Q: What does DFT (PBEsol) give for Si1 Sn1 (space group #95)?
A: The mean atomic volume is 26.7 Å³ per atom.

Q: What does PET-OMat-S (machine-learned potential) give for PdAu3In3Sn3 (space group P3m1)?
A: The E_form is -0.27 eV per atom.